BaSrNiWO6 (F-43m, cubic), +0.8% [001] uniaxial strain / GGA-PBEsol / net magnetic moment 0.2 μB/atom
CaSO4 (F-43m, cubic) / HSE06 / theoretical band gap 6.6 eV
Y4CrCo2Ga16 (P4/mmm, tetragonal) / GGA-PBE / formation energy -0.5 eV/atom
CaHgFe4O8 (R3m) / GGA-PBEsol / net magnetic moment 0.5 μB/atom
InBN2 (P3m1, trigonal) / PET-OMAD-S (machine-learned potential) / volume 10 Å³/atom
Sn2S3Se (Pm, monoclinic) / LDA / theoretical smallest direct gap 0.984 eV
Pt5Ni3 (Cmm2, orthorhombic), (100)-plane biaxial strain: +2% / MEAM (force field) / volume 14 Å³/atom
TaVO5 (Pmm2, orthorhombic) / GGA-PBEsol / formation energy -2.6 eV/atom
MoSSe, two-dimensional crystal, both in-plane lattice constants changed by +1.5% / Stillinger-Weber (force field) (remark: without LO-TO splitting) / highest zone-center phonon frequency 480 cm-1
Mg2Hg2Se3Te (Pm, monoclinic), lattice parameters set to Cd2Hg2Se3Te values / GGA-PBEsol / mean distance to the nearest neighbour 2.665 Å / mean distance from the Mg site to its 4 nearest neighbours 2.665 Å
SiO2 (P6222, hexagonal) / HSE06 / theoretical band gap 7.3 eV; vs experimental value: SiO2 (hexagonal, P3121): band gap 8.9 eV (direct)
InGaTe3 (Cm) / LDA / density 6.364 g/cm³ / mean distance to the nearest neighbour 2.733 Å / lattice constant a 17.26 Å / lattice constant b 4.245 Å / lattice constant c 8.289 Å / β of the conventional cell 102.8 °